First-principles data

According to PBE0-D3(BJ)//ωB97X-D3(BJ), gaseous MgH (name: magnesium monohydride) (remark: not checked against measurements) has an ionisation energy (vertical) of 7.08 eV, an adiabatic ionisation potential (AIP) of 7.07 eV, a vertical electron affinity of 0.70 eV, an EA_ad of 0.78 eV and an anion vertical detachment energy of 0.81 eV.
According to PBE0-D3(BJ)//ωB97X-D3(BJ), gaseous GeBrI (name: bromoiodogermylene) has an ionisation energy (vertical) of 9.25 eV.
According to ωB97M-V//ωB97X-D3(BJ), gaseous AlH(NCO) (name: hydrido(isocyanato)aluminium) (remark: not checked against measurements) has an ionisation energy (vertical) of 8.05 eV, an adiabatic ionisation potential (AIP) of 7.15 eV, a vertical electron affinity of 1.23 eV, an EA_ad of 1.69 eV and an anion vertical detachment energy of 2.02 eV.
At the r²SCAN-D4//ωB97X-D3(BJ) level, gaseous AlMe3(PH3) (name: trimethyl(phosphine)aluminium) (remark: not checked against measurements) shows an ionisation energy (vertical) of 8.68 eV and an adiabatic ionisation potential (AIP) of 7.94 eV.